Computed values

r2SCAN meta-GGA run on monoclinic hafnium oxide (space group P2₁/c), F_O defect, substitutional on Wyckoff letter e (multiplicity 4), CN(Hf) = 3, CN(O) = 1, overall mean neighbour distance 2.19 Å (remark: this charge state isn't settled) finished: Bader charge of the F atom in charge state +1 = -0.80 e, Bader charge of the F atom in charge state -1 = -0.81 e